First-principles data

With evGW0@r2SCAN, we obtain for a neutral O vacancy defect (next to 3 Si) in orthorhombic ZrSi3O8 (No. 65) (periodic cell with 24 atoms) a calculated energy gap between occupied and unoccupied states of 3.161 eV. With r²SCAN, we obtain for O-site As in zircon (ZrSiO4) (1 of 32 replaced) a calculated energy gap between occupied and unoccupied states of 1.340 eV. With r²SCAN, we obtain for a neutral Ge vacancy in HfNiGe (F-43m) (24-atom cell) a calculated energy gap between occupied and unoccupied states of 0.000 eV. With HSE, we obtain for a neutral Ga vacancy defect (3-fold site) in trigonal Al4Ga2N3P3 (No. 156) (periodic cell with 48 atoms) (remark: doubtful: the moment doesn't fit the electron count, so bands are partly filled on this k-mesh) a calculated energy gap between occupied and unoccupied states of 0.000 eV, a net spin magnetic moment per cell of 2 Bohr magnetons and a maximum spin magnetic moment on a single atom of 0.470 Bohr magnetons.